First-principles data

Σ7 (321) symmetric tilt boundary about [-111] in CsCl-type RuAl with manganese in place of ruthenium, segregant areal density 1.0 nm^-2; DFT (PBEsol); Mn dopant magnetic moment: 2.82 μB
Mn substituting for Si at the Σ5 (310)[001] symmetric tilt grain boundary of fluorite CoSi2, segregant areal density 1.12 nm^-2; DFT (LDA) (remark: a lower structure may exist); Mn dopant magnetic moment: 3.06 μB
Mn substituting for Si at the (101) twin boundary in C54 TiSi2, 1.24 solutes/nm², a < b < c setting; DFT (LDA); Mn dopant magnetic moment: 2.40 μB
manganese at the symmetric [1-10] tilt boundary Σ3 (112) of fcc iridium, taking the place of iridium atoms, 1.38 solute atoms per square nanometre; DFT (LDA); Mn dopant magnetic moment: 2.36 μB